First-principles data

formula; system; method; remark; result
stack of α-In2Se3-type In2S3 (fourfold side up), α-In2Se3-type In2S3 (fourfold side down) and α-In2Se3-type In2S3 (fourfold side down) (bottom to top) in AcBbA BaAcB AbBcA stacking; stacking sequence read from the bottom up, capital letters denote anions; LDA; "not checked against measurements; rough, as the gap is nearly or fully closed"; "interlayer distance between the facing atomic planes of layers 1 and 2 from the bottom 2.877 angstrom; interlayer distance between the facing atomic planes of layers 2 and 3 from the bottom 2.801 angstrom"
a stack of MoS2, MoS2 and WS2 (bottom to top) in AbA BaB AcA stacking; sites lettered from the bottom, anions in capitals, strained to a common lattice; rev-vdW-DF2; not checked against measurements; "interlayer distance between the facing atomic planes of layers 1 and 2 from the bottom 3.041 angstrom; interlayer distance between the facing atomic planes of layers 2 and 3 from the bottom 3.039 angstrom"
stack of α-In2Se3 (fourfold side up), α-In2Se3 (fourfold side down) and α-In2Se3 (fourfold side down) (bottom to top) in AcBbA BcCaB CaAbC stacking; stacking sequence read from the bottom up, capital letters denote anions; rev-vdW-DF2; "not checked against measurements; rough, as the gap is nearly or fully closed"; "interlayer distance between the facing atomic planes of layers 1 and 2 from the bottom 3.022 angstrom; interlayer distance between the facing atomic planes of layers 2 and 3 from the bottom 2.904 angstrom"
a 5-layer stack of BN in Ab Ca Bc Ca Ab stacking; sites lettered from the bottom, anions in capitals; optB86b-vdW; not checked against measurements; "interlayer distance between the facing atomic planes of layers 1 and 2 from the bottom 3.258 angstrom; interlayer distance between the facing atomic planes of layers 2 and 3 from the bottom 3.247 angstrom; interlayer distance between the facing atomic planes of layers 3 and 4 from the bottom 3.247 angstrom; interlayer distance between the facing atomic planes of layers 4 and 5 from the bottom 3.258 angstrom"
a 5-layer stack of WSe2 in AbA BcB AbA CaC AcA stacking; sites lettered from the bottom, anions in capitals; r2SCAN+rVV10; -; "interlayer distance between the facing atomic planes of layers 1 and 2 from the bottom 3.278 angstrom; interlayer distance between the facing atomic planes of layers 2 and 3 from the bottom 3.270 angstrom; interlayer distance between the facing atomic planes of layers 3 and 4 from the bottom 3.272 angstrom; interlayer distance between the facing atomic planes of layers 4 and 5 from the bottom 3.266 angstrom"
5-layer stack of WS2 in AbA BcB CbC BaB AbA stacking; stacking sequence read from the bottom up, capital letters denote anions; rev-vdW-DF2; not checked against measurements; "interlayer distance between the facing atomic planes of layers 1 and 2 from the bottom 3.051 angstrom; interlayer distance between the facing atomic planes of layers 2 and 3 from the bottom 3.055 angstrom; interlayer distance between the facing atomic planes of layers 3 and 4 from the bottom 3.050 angstrom; interlayer distance between the facing atomic planes of layers 4 and 5 from the bottom 3.056 angstrom"
MoSe2 (4 layers, stacked AbA BcB AbA BaB); stacking sequence read from the bottom up, capital letters denote anions; r2SCAN+rVV10; -; "interlayer distance between the facing atomic planes of layers 1 and 2 from the bottom 3.253 angstrom; interlayer distance between the facing atomic planes of layers 2 and 3 from the bottom 3.246 angstrom; interlayer distance between the facing atomic planes of layers 3 and 4 from the bottom 3.255 angstrom"
vdW heterostructure of one WSe2 layer atop two MoSe2 layers stacked AbA BaB AbA; site letters run upward, cations lowercase and anions uppercase, layers constrained to equal in-plane lattice constants; optB86b-vdW; not checked against measurements; "interlayer distance between the facing atomic planes of layers 1 and 2 from the bottom 3.173 angstrom; interlayer distance between the facing atomic planes of layers 2 and 3 from the bottom 3.180 angstrom"
5-layer stack of InSe in AbbA BccB CaaC AbbA BccB stacking; stacking sequence read from the bottom up, capital letters denote anions; rev-vdW-DF2; not checked against measurements; "interlayer distance between the facing atomic planes of layers 1 and 2 from the bottom 3.010 angstrom; interlayer distance between the facing atomic planes of layers 2 and 3 from the bottom 3.007 angstrom; interlayer distance between the facing atomic planes of layers 3 and 4 from the bottom 3.007 angstrom; interlayer distance between the facing atomic planes of layers 4 and 5 from the bottom 3.011 angstrom"
MoS2 (4 layers, stacking AbA/BaB/AbA/BaB); stacking sequence read from the bottom up, capital letters denote anions; LDA; not checked against measurements; "interlayer distance between the facing atomic planes of layers 1 and 2 from the bottom 2.926 angstrom; interlayer distance between the facing atomic planes of layers 2 and 3 from the bottom 2.931 angstrom; interlayer distance between the facing atomic planes of layers 3 and 4 from the bottom 2.926 angstrom"
AbA/CaC/AbA-stacked 3-layer H-MoTe2; stacking sequence read from the bottom up, capital letters denote anions; LDA; not checked against measurements; "interlayer distance between the facing atomic planes of layers 1 and 2 from the bottom 3.339 angstrom; interlayer distance between the facing atomic planes of layers 2 and 3 from the bottom 3.339 angstrom"
a 3-layer stack of MoSi2N4 in AbBcBbA BcCaCcB AbBcBbA stacking; sites lettered from the bottom, anions in capitals; rev-vdW-DF2; not checked against measurements; "interlayer distance between the facing atomic planes of layers 1 and 2 from the bottom 2.995 angstrom; interlayer distance between the facing atomic planes of layers 2 and 3 from the bottom 2.995 angstrom"
3-layer stack of GaS in AbbA CaaC AbbA stacking; stacking sequence read from the bottom up, capital letters denote anions; optB86b-vdW; not checked against measurements; "interlayer distance between the facing atomic planes of layers 1 and 2 from the bottom 3.126 angstrom; interlayer distance between the facing atomic planes of layers 2 and 3 from the bottom 3.126 angstrom"